When Al2WO6 [P42/mnm] is calculated with r²SCAN, the average self-force constant of Al is 283 N/m, the average self-force constant of W is 662 N/m and the average self-force constant of O is 280 N/m.

When Sr2ScAlO5 [Cmc21] is calculated with r²SCAN, the average self-force constant of Sr is 135 N/m, the average self-force constant of Sc is 278 N/m, the average self-force constant of Al is 404 N/m and the average self-force constant of O is 186 N/m.

We ran r²SCAN+rVV10 on Na2CdTeS [P3m1] and found that its average self-force constant of Na is 38 N/m, its average self-force constant of Cd is 78 N/m, its average self-force constant of Te is 78 N/m and its average self-force constant of S is 86 N/m.

We ran r²SCAN on Li2(OH)I [Pnma] and found that its average self-force constant of Li is 64 N/m, its average self-force constant of O is 359 N/m, its average self-force constant of H is 274 N/m and its average self-force constant of I is 36 N/m.

When NaHgPO4 [Cmcm] is calculated with r²SCAN, the average self-force constant of Na is 56 N/m, the average self-force constant of Hg is 162 N/m, the average self-force constant of P is 945 N/m and the average self-force constant of O is 315 N/m.

We ran r²SCAN on BaPdF4 [I4/mcm] and found that its average self-force constant of Ba is 109 N/m, its average self-force constant of Pd is 370 N/m and its average self-force constant of F is 106 N/m.

We ran r²SCAN+rVV10 on KPb2I5 [I4/mcm] and found that its average self-force constant of K is 13 N/m, its average self-force constant of Pb is 39 N/m and its average self-force constant of I is 40 N/m.

When LaIn3S6 [P21/m] is calculated with r²SCAN, the average self-force constant of La is 124 N/m, the average self-force constant of In is 109 N/m and the average self-force constant of S is 106 N/m.

When CuSbAs2 [I-42d] is calculated with r²SCAN+rVV10, the average self-force constant of Cu is 100 N/m, the average self-force constant of Sb is 154 N/m and the average self-force constant of As is 135 N/m.

We ran r²SCAN+rVV10 on Sr6N2Te3 [I4/mmm] and found that its average self-force constant of Sr is 81 N/m, its average self-force constant of N is 114 N/m and its average self-force constant of Te is 59 N/m.

When wadeite-type Rb2TiSi3O9 is calculated with r²SCAN, the average self-force constant of Rb is 39 N/m, the average self-force constant of Ti is 364 N/m, the average self-force constant of Si is 738 N/m and the average self-force constant of O is 323 N/m.

When MgCoGe2O6 [P-1] is calculated with r²SCAN+U, the average self-force constant of Mg is 155 N/m, the average self-force constant of Co is 185 N/m, the average self-force constant of Ge is 569 N/m and the average self-force constant of O is 264 N/m.

When MgSbAsO6 [P-31c] is calculated with r²SCAN, the average self-force constant of Mg is 105 N/m, the average self-force constant of Sb is 646 N/m, the average self-force constant of As is 585 N/m and the average self-force constant of O is 269 N/m.

We ran r²SCAN on RbBrO4 [Pnma] and found that its average self-force constant of Rb is 31 N/m, its average self-force constant of Br is 1042 N/m and its average self-force constant of O is 249 N/m.

When CuFeV2O7 [C2] is calculated with r²SCAN+U, the average self-force constant of Cu is 64 N/m, the average self-force constant of Fe is 208 N/m, the average self-force constant of V is 678 N/m and the average self-force constant of O is 223 N/m.

We ran r²SCAN on Fe3Ni4 [Immm] and found that its average self-force constant of Fe is 156 N/m and its average self-force constant of Ni is 147 N/m.

When rock-salt MnN [Fm-3m] is calculated with r²SCAN, the average self-force constant of Mn is 184 N/m and the average self-force constant of N is 146 N/m.

We ran r²SCAN+rVV10 on MgCdSn2P4 [I-4] and found that its average self-force constant of Mg is 105 N/m, its average self-force constant of Cd is 94 N/m, its average self-force constant of Sn is 188 N/m and its average self-force constant of P is 160 N/m.

We ran r²SCAN+rVV10 on ZnGeSe2 [P3m1] and found that its average self-force constant of Zn is 95 N/m, its average self-force constant of Ge is 73 N/m and its average self-force constant of Se is 106 N/m.

When wadsleyite (Mg2SiO4) is calculated with r²SCAN, the average self-force constant of Mg is 196 N/m, the average self-force constant of Si is 686 N/m and the average self-force constant of O is 295 N/m.

When NbO [Pm-3m] is calculated with r²SCAN, the average self-force constant of Nb is 233 N/m and the average self-force constant of O is 209 N/m.

When Cu2ZnSiTe2S2 [C2] is calculated with r²SCAN, the average self-force constant of Cu is 65 N/m, the average self-force constant of Zn is 84 N/m, the average self-force constant of Si is 213 N/m, the average self-force constant of Te is 142 N/m and the average self-force constant of S is 151 N/m.

We ran r²SCAN+rVV10 on ordered Cd0.75Zn0.25Te [P-43m] and found that its average self-force constant of Cd is 79 N/m, its average self-force constant of Zn is 77 N/m and its average self-force constant of Te is 110 N/m.

We ran r²SCAN on Mg2V2O7 [C2/c] and found that its average self-force constant of Mg is 171 N/m, its average self-force constant of V is 806 N/m and its average self-force constant of O is 265 N/m.

We ran r²SCAN+rVV10 on Cs2LiRuCl6 [P-3m1] and found that its average self-force constant of Cs is 28 N/m, its average self-force constant of Li is 30 N/m, its average self-force constant of Ru is 285 N/m and its average self-force constant of Cl is 75 N/m.

We ran r²SCAN on AgCuAl2O4 [P-6m2] and found that its average self-force constant of Ag is 163 N/m, its average self-force constant of Cu is 172 N/m, its average self-force constant of Al is 319 N/m and its average self-force constant of O is 275 N/m.

When ScNiSi [Pnma] is calculated with r²SCAN, the average self-force constant of Sc is 130 N/m, the average self-force constant of Ni is 118 N/m and the average self-force constant of Si is 163 N/m.

We ran r²SCAN on NaNbO3 [R3c] and found that its average self-force constant of Na is 49 N/m, its average self-force constant of Nb is 503 N/m and its average self-force constant of O is 208 N/m.

When KHoP4O12 [C2/c] is calculated with r²SCAN, the average self-force constant of K is 32 N/m, the average self-force constant of Ho is 223 N/m, the average self-force constant of P is 1039 N/m and the average self-force constant of O is 392 N/m.

We ran r²SCAN on Cr3C [Pnma] and found that its average self-force constant of Cr is 226 N/m and its average self-force constant of C is 207 N/m.

We ran r²SCAN+rVV10 on Bi2MgF12 [P-1] and found that its average self-force constant of Bi is 643 N/m, its average self-force constant of Mg is 171 N/m and its average self-force constant of F is 137 N/m.

When orthorhombic FeB4 is calculated with r²SCAN, the average self-force constant of Fe is 289 N/m and the average self-force constant of B is 263 N/m.